Calculated properties

r²SCAN gives TaNbMo3 (space group C2/m, #12) a shortest Mo–Mo distance of 2.74 Å, a d_NN(Nb–Mo) of 2.74 Å and a d_NN(Ta–Mo) of 2.75 Å.

r2SCAN+rVV10 gives KTl2AsBr6 (space group R-3, #148) a d_NN(As–Br) of 2.65 Å, a d_NN(K–Br) of 3.18 Å and a d_NN(Tl–Br) of 3.34 Å.

r²SCAN gives double perovskite La2MgIrO6 a d_NN(Ir–O) of 1.99 Å, a d_NN(Mg–O) of 2.05 Å and a d_NN(La–O) of 2.39 Å.

r²SCAN gives NiPt2Zn (space group P4/mmm, #123) a d_NN(Ni–Pt) of 2.64 Å and a d_NN(Pt–Zn) of 2.64 Å.